Simulation summary

clean InP(110) surface, surface P atom (bonded to 3 In, and to W of the adsorbate; 0.3 Å below the adsorbate-free surface's top heavy atom) beside the adsorbed product of the step WF6 → WF5* + F*, coverage 0.68 per nm² by r2SCAN+rVV10 (remark: the product may have lower forms) => smallest bonded P–In distance 2.60 Å, maximum P–In bond length 2.74 Å, distance from surface P to the bonded W atom of the adsorbate 2.39 Å